Formula & Case & Method & Remark & Quadrupole coupling C_Q of ¹⁷O [MHz] & Field-gradient asymmetry η \\
\hline
low-density amorphous structure of InGaZnO$_4$ at 5.24 grams per cubic centimetre & O atom (bonded to 3 In and 1 Zn; 3.48 Å from the defect) at interstitial H (charge -1; as a hydroxyl; nearest metals Zn at 2.4 Å, Ga at 2.6 Å, In at 2.6 Å, In at 2.7 Å and Ga at 2.9 Å) & DFT (r2SCAN) & such values missed their lab check; a learned potential made the glass; metals trap two of the electrons, and in HSE06 such forms are almost never as stable as charge +1 & 3.73 & 0.25 \\